{"formula": "indium aluminum sulfide InAlS2", "sg": "C2/m", "xc": "PET-OMAD-S (machine-learned potential)", "remark": "without LO-TO splitting", "highest-frequency Γ mode without LO–TO splitting [cm-1]": 513}
{"formula": "intermetallic MgScTi", "sg": "P4/nmm", "xc": "DFT (PBEsol)", "second-order elastic constant C33 [GPa]": 87.19, "second-order elastic constant C44 [GPa]": 57.14, "unscreened plasma energy averaged over polarisation directions [eV]": 3.339, "in-plane Drude plasma frequency [eV]": 3.820, "Drude plasma frequency for light polarized along c [eV]": 2.067, "direction-averaged ρλ [10⁻¹⁶ Ω m²]": 14.46}
{"formula": "CuRh2Zn", "sg": "I-4m2", "xc": "hybrid DFT (HSE06)", "density of states N(E) averaged over approximately E_F ± 0.2 eV [states/eV per atom]": 0.290, "near-E_F spin polarization [%]": -6.87, "largest local magnetic moment (spin contribution) [μB]": 0.681}
{"formula": "TiTa3Nb2N6", "sg": "R32", "xc": "PET-OMat-S (machine-learned potential)", "remark": "without LO-TO splitting", "highest-frequency Γ mode without LO–TO splitting [cm-1]": 653}
{"formula": "iron aluminum germanide FeAlGe", "sg": "P4/nmm", "case": "+4.5% shear, axes [110] and [001]", "xc": "PET-OMat-S (machine-learned potential)", "lowest Γ-point phonon frequency excluding acoustic modes (imaginary reported as negative) [cm-1]": 150.1}
{"formula": "copper indium cobalt selenide Cu2InCoSe4", "sg": "I-42m", "xc": "r²SCAN+rVV10", "heat of formation [eV per atom]": -0.39}
{"formula": "AgBiSF2", "sg": "Cmcm", "xc": "hybrid DFT (HSE06)", "calculated bandgap energy [eV]": 3.21}
{"formula": "CdHgZn2Se4", "sg": "Amm2", "xc": "DFT (PBEsol)", "average volume per atom [Å³/atom]": 25.2}
{"formula": "Zn4SeTe3", "sg": "Amm2", "xc": "DFT (r2SCAN)", "crystal density [g/cm^3]": 5.544, "nearest-neighbor distance averaged over all atoms [Å]": 2.555, "unit-cell parameter a [Å]": 4.251, "length of lattice vector b [Å]": 8.496, "c lattice constant [Å]": 12.00, "average nearest-neighbor distance at the 4-coordinate Zn site [Å]": 2.602}
{"formula": "Hf3S5Te", "sg": "P3m1", "xc": "vdW-DF3-opt1", "heat of formation [eV per atom]": -1.58}
{"formula": "potassium silver carbide KAgC2", "sg": "P4/mmm", "case": "(110) plane strained biaxially by -1.5%", "xc": "rMS-RPBEl", "calculated bandgap energy [eV]": 2.62}
{"formula": "NiPdAu2Sn8", "sg": "I4/mmm", "xc": "hybrid DFT (HSE06)", "average volume per atom [Å³/atom]": 23.3}
{"formula": "Cs2VI3F", "sg": "Immm", "xc": "DFT (r2SCAN)", "lowest Γ-point phonon frequency excluding acoustic modes (imaginary reported as negative) [cm-1]": 27.27}
{"formula": "barium calcium iridium germanide BaCaIr2Ge6", "sg": "Amm2", "case": "at 12 gigapascals", "xc": "HSEsol+SOC", "average volume per atom [Å³/atom]": 18.0}
{"formula": "intermetallic BaMgIn3", "sg": "I-4m2", "case": "(001) plane strained biaxially by +1%, remaining dimensions unchanged", "xc": "DFT (r2SCAN)", "nearest-neighbor distance averaged over all atoms [Å]": 3.094, "minimum first-shell distance around Ba [Å]": 3.744, "longest Ba–X distance (X = first-shell neighbor) [Å]": 3.987}
{"formula": "CuPbSeTe", "sg": "Amm2", "xc": "TM", "density of states N(E) averaged over approximately E_F ± 0.4 eV [states/eV per atom]": 0.475}
{"formula": "thallium scandium fluoride TlScF6", "sg": "R-3", "case": "[0001] axis strained uniaxially by +2.4%", "xc": "WC", "strain energy [meV per atom]": 1.295, "uniaxial stress σ (positive in tension) [GPa]": 0.807}
{"formula": "YScCS", "sg": "P-3m1", "xc": "PET-MAD-S 1.6 (machine-learned potential)", "VRH shear modulus G [GPa]": 80.92, "Young's modulus (Voigt–Reuss–Hill average) [GPa]": 193.2, "second-order elastic constant C11 [GPa]": 209.9, "second-order elastic constant C12 [GPa]": 49.05, "second-order elastic constant C13 [GPa]": 46.08, "second-order elastic constant C33 [GPa]": 247.5}
{"formula": "MgCd2S3", "sg": "P-3m1", "case": "+4.5% biaxial strain in the (0001) plane", "xc": "DFT (PBEsol)", "total (electronic + ionic) dielectric constant": 34.9}
{"formula": "rubidium gold bromide Rb2AuBr", "sg": "R-3m", "xc": "hybrid DFT (HSE06)", "calculated bandgap energy [eV]": 3.31}
{"formula": "intermetallic Hg3Zn2Al", "sg": "Cmmm", "xc": "DFT (LDA)", "density of states N(E) averaged over approximately E_F ± 0.2 eV [states/eV per atom]": 0.321}
{"formula": "silver silicide Ag7Si", "sg": "Fm-3m", "xc": "hybrid DFT (HSE06)", "lowest Γ-point phonon frequency excluding acoustic modes (imaginary reported as negative) [cm-1]": 22.63}
{"formula": "yttrium vanadium selenide YVSe4", "sg": "I4_1/a", "xc": "HSE12s", "calculated bandgap energy [eV]": 1.03}
{"formula": "MgCoGe", "sg": "P4/nmm", "case": "+1.5% biaxial strain in the (001) plane", "xc": "hybrid DFT (HSE06)", "average volume per atom [Å³/atom]": 15.5}
{"formula": "stannite-type CuZn2InS4", "xc": "DFT (r2SCAN)", "lowest Γ-point phonon frequency excluding acoustic modes (imaginary reported as negative) [cm-1]": 82.65}
{"formula": "Mo6Sn2O", "sg": "P-3m1", "xc": "DFT (r2SCAN)", "calculated bandgap energy [eV]": 0.00}
{"formula": "LaCuO3", "sg": "R-3c", "case": "+2.4% uniaxial strain along [0001]", "xc": "PBEsol+DMFT", "highest long-lived on-site d-electron moment in the paramagnetic (PM) phase [μB]": 0.103, "highest instantaneous on-site magnetic moment of the d electrons [μB]": 0.941, "quasiparticle mass enhancement factor m*/m_b": 1.318}
{"formula": "copper nickel antimonide CuNiSb2", "sg": "P-3m1", "xc": "DFT (PBEsol)", "density of states N(E) averaged over approximately E_F ± 0.2 eV [states/eV per atom]": 0.379, "avg. Fermi velocity v_F [10⁵ m/s]": 7.404, "unscreened plasma energy averaged over polarisation directions [eV]": 6.315, "in-plane Drude plasma frequency [eV]": 6.755, "Drude plasma frequency for light polarized along c [eV]": 5.327, "direction-averaged ρλ [10⁻¹⁶ Ω m²]": 11.08}
{"formula": "CaZn2PBr3", "sg": "Pm", "xc": "DFT (PBEsol)", "heat of formation [eV per atom]": -1.04}
{"formula": "GeSi3C3Sn", "sg": "Amm2", "xc": "DFT (r2SCAN)", "density of states N(E) averaged over approximately E_F ± 0.2 eV [states/eV per atom]": 0.079}
{"formula": "Li5NBr2", "sg": "Immm", "case": "+3.38% shear, axes [010] and [100]", "xc": "hybrid DFT (HSE06)", "remark": "without LO-TO splitting", "highest-frequency Γ mode without LO–TO splitting [cm-1]": 657}
{"formula": "Ga4AsPSb2", "sg": "I-4", "xc": "PET-OMat-S (machine-learned potential)", "average volume per atom [Å³/atom]": 25.9}